DFT results

H interstitial in an amorphous In-Hf mixed oxide (In:Hf = 5:1 by moles of metal), 155-atom cell, configuration 1; DD-PBE0 + transition-state theory with r2SCAN prefactors (remark: a learned potential made the glass; the activation energy is too high, to judge by measurements on In-Ga-Zn oxides); activation energy of the defect's diffusivity (charge +1, 100 to 400 °C) 1.28 eV; log10 of the diffusivity's Arrhenius prefactor in cm²/s (charge +1, 100 to 400 °C) -1.3